First-principles data

Q: What does r²SCAN ΔSCF on r²SCAN+rVV10 geometries give for a Mo atom (in C5MoO5; bonded to 4 C and O, and to 2 Pd of the surface) of reacted Mo(CO)6 (split into C5MoO5 (on Pd) and CO (on Pd)) on bare Pd(111) surface (adsorbed at a surface density of 0.95 × 10¹⁴ per cm²) (remark: not checked against measurements; other products may be lower; less sure for a transition metal in a compound)?
A: The vacuum-referenced Mo 3d5/2 binding-energy shift from Mo bonded to 6 C in gas-phase molybdenum hexacarbonyl (using the adsorbate-free surface's work function) is -1.92 eV, the initial-state part of the Mo 3d5/2 shift (relative to Mo bonded to 6 C in gaseous hexacarbonylmolybdenum, after adding the adsorbate-free surface's work function) is 0.87 eV and the final-state (screening) part of the Mo 3d5/2 shift (relative to Mo bonded to 6 C in gaseous hexacarbonylmolybdenum, after adding the adsorbate-free surface's work function) is -2.79 eV.

Q: What does PBEsol ΔSCF on r²SCAN+rVV10 geometries give for a Mo atom (in Cl4Mo; bonded to 4 Cl, and to 2 Ag of the surface) of the adsorbed product of the step MoCl5 → MoCl4* + Cl* on bare Ag(111) surface (adsorbed at a surface density of 0.87 × 10¹⁴ per cm²) (remark: not checked against measurements; may be in another magnetic state; the product may have lower forms; less sure for a transition metal in a compound)?
A: The vacuum-referenced Mo 3d5/2 binding-energy shift from Mo bonded to 6 C in gas-phase molybdenum hexacarbonyl (using the adsorbate-free surface's work function) is -2.97 eV.

Task: estimate the PBEsol ΔSCF on r²SCAN+rVV10 geometries result for a Mo atom (in F5Mo; bonded to 5 F, and to O of the surface) of reacted MoF6 (split into F5Mo (on O and Sn) and F (on Sn)) on pristine rutile SnO2(110) (adsorbed at a surface density of 0.78 × 10¹⁴ per cm²) (remark: not checked against measurements; other products may be lower; less sure, as electrons probably drifted into a level that the hole pulls down; less sure for a transition metal in a compound).
Answer: Mo 3d5/2 core-level shift with respect to Mo bound to 6 F atoms in gaseous MoF6 -3.12 eV